Q: What does DD-PBE0 give for O_i in amorphous InGaZnO4 (site where the defect of charge 0 relaxes into a peroxide species, one O with Ga and In neighbors at 1.84 and 2.18 Å, its partner with Zn neighbors at 1.98 and 2.02 Å) (remark: a learned potential made the glass; not checked against measurements, and a related check on crystals missed; one site in one model)?
A: The trap depth Ec − Et (0/-2) is 1.40 eV and the trap level Et − Ev (0/-2) is 2.20 eV.

Task: estimate the hybrid DFT (HSE06) result for V_O in amorphous In-Zn-O (In:Zn = 2:1 at. ratio) (168-atom model no. 8) (remark: a learned potential made the glass; not checked against measurements; the RPA puts such levels lower in energy).
Answer: Ec − E(+2/0), lowest-energy site for each charge state -0.74 eV

Q: What does HISS give for interstitial oxygen in amorphous gallium zinc oxide (Ga:Zn = 1:5) (site hosting a peroxo group at defect charge 0, one O having Zn neighbors at 1.93 and 1.95 Å, its partner Zn at 1.95 Å and Ga at 1.98 Å) (remark: a learned potential made the glass; not checked against measurements, and a related check on crystals missed; a single hole may be bound too weakly; one site in one model)?
A: The trap depth Ec − Et (0/-1) is 0.75 eV, the trap depth Ec − Et (-1/-2) is 2.22 eV, the trap level Et − Ev (0/-1) is 2.64 eV and the trap level Et − Ev (-1/-2) is 1.16 eV.

Task: estimate the DFT (r2SCAN) result for H interstitial in amorphous In-Ga-Zn-O (In:Ga:Zn = 2:3:1) (average over sites) (remark: a learned potential made the glass; not checked against measurements; the RPA puts such levels lower in energy; some of its traps are shallow in r2SCAN, and may ionise in a larger cell).
Answer: trap depth Ec − Et (+1/-1) -0.83 eV and (+1/-1) charge transition level below the conduction band minimum, after any downhill hop in each charge state -0.81 eV

Q: What does DD-PBE0 give for amorphous Ga2O3 with one O atom replaced by F (at the oxygen site whose three bonds to gallium measured 1.82, 1.87 and 2.16 Å before defect formation) (remark: a learned potential made the glass; not checked against measurements; one site in one model)?
A: The trap depth Ec − Et (+1/-1) is 0.48 eV.

Task: estimate the HISS result for O interstitial in amorphous In-Ga-Zn-O (In:Ga:Zn = 2:1:1) (at a site where it rests at charge 0 as a peroxide ion, with O bonded to In at 2.18 Å, Ga at 2.19 Å, In at 2.24 Å, and O bonded to In at 2.11 Å) (remark: a learned potential made the glass; not checked against measurements, and a related check on crystals missed; one site in one model).
Answer: trap depth Ec − Et (0/-2) 1.18 eV and trap level Et − Ev (0/-2) 2.06 eV

Task: estimate the HSE06 (relaxed in HSE06) result for V_O in amorphous In-Ga-O (In:Ga = 1:5 at. ratio) (180-atom model no. 2) (remark: a learned potential made the glass; not checked against measurements; the RPA puts such levels lower in energy).
Answer: Ec − E(+2/0), lowest-energy site for each charge state 0.12 eV

Q: What does hybrid DFT (HSE06) give for an interstitial O2 molecule in amorphous In-Ga-Zn oxide (In:Ga:Zn = 3:1:2) (at a site beside a void where it rests at charge 0 as a triplet O2 molecule, with O bonded to Zn at 2.48 Å, and O bonded to In at 2.46 Å) (remark: a learned potential made the glass; not checked against measurements, and a related check on crystals missed; one site in one model)?
A: The trap depth Ec − Et (0/-2) is 0.69 eV, the trap depth Ec − Et (0/-1) is 0.81 eV and the trap depth Ec − Et (-1/-2) is 0.57 eV.

Task: estimate the HSE06 (relaxed in HSE06) result for the fluorine-on-oxygen substitutional defect in amorphous indium-gallium-zinc oxide (In:Ga:Zn molar ratio of 5:1:6) (first shell of the O site before the defect is introduced: Ga at 1.84 Å, In at 2.06 and 2.16 Å) (remark: a learned potential made the glass; not checked against measurements; one site in one model; includes a lasting rearrangement of the glass).
Answer: trap depth Ec − Et (+1/-1) -0.79 eV

Task: estimate the HSE06 (relaxed in HSE06) result for O interstitial in amorphous In-Ga-Zn-O (In:Ga:Zn = 1:4:1) (at a site where it rests at charge 0 as a peroxide ion, with O bonded to Ga at 1.89 Å, In at 2.11 Å, and O bonded to Ga at 1.94 Å, Zn at 2.10 Å) (remark: a learned potential made the glass; not checked against measurements, and a related check on crystals missed; one site in one model).
Answer: trap depth Ec − Et (0/-1) 1.22 eV, trap depth Ec − Et (-1/-2) 1.46 eV, trap level Et − Ev (0/-2) 1.67 eV, trap level Et − Ev (0/-1) 1.80 eV and trap level Et − Ev (-1/-2) 1.55 eV

Q: What does HISS give for F on O's site in amorphous In-Zn oxide (In:Zn = 1:2) (at an O site originally bonded to Zn at 1.88 Å, In at 2.03 Å, In at 2.05 Å) (remark: a learned potential made the glass; not checked against measurements; one site in one model)?
A: The trap depth Ec − Et (+1/-1) is -0.18 eV.

Task: estimate the DFT (r2SCAN) result for an interstitial O2 molecule in amorphous In-Ga-Zn oxide (In:Ga:Zn = 2:1:2) (next to a cavity, relaxed structure at charge 0: triplet O2 bound to Zn through one O at 2.45 Å, second O not metal-bound) (remark: a learned potential made the glass; not checked against measurements, and a related check on crystals missed; one site in one model; includes a lasting rearrangement of the glass).
Answer: trap depth Ec − Et (0/-2) 0.22 eV and trap depth Ec − Et (0/-1) 0.33 eV